First-principles data

We ran r2SCAN+rVV10 on interstitial F at the coincidence interface of Al-terminated θ-CuAl2(001) with two sheets of graphene (one solute atom in 1.08 nm², cells matched 3:20 at the surfaces, in-plane twist 15°, graphene strains 3.5% and -0.4%) (remark: not checked against measurements; an idealized interface, with no sites tried inside the graphene) and found that its free-surface segregation energy from an interstitial site in bulk CuAl2 (negative if bound) (solute on the CuAl2 fracture surface) is -1.41 eV.
When interstitial N at the metastable form of the coincidence interface of Al-terminated θ-CuAl2(001) with N-terminated WC-type TaN(0001) (one solute atom per 1.08 nm², with TaN strained 0.1% and -3.7% to fit a 3:15 surface-cell match at 15° rotation) is calculated with r²SCAN (remark: not checked against measurements; an idealized interface, with no sites tried inside the TaN; the clean interface may be only metastable; a lower structure may exist; the fracture surfaces are metastable; the conductor would break within itself first), the free-surface segregation energy from an interstitial site in bulk CuAl2 (negative if bound) (solute on the CuAl2 fracture surface) is -0.26 eV.